Simulation summary

We ran r2SCAN on NiVO3 (P-1) and found that its slowest spin-wave velocity vsw is 15 km s⁻¹. We ran r2SCAN on HfTiZn₃ (Cmcm, No. 63) and found that its Curie-Weiss temperature θCW is 32 K.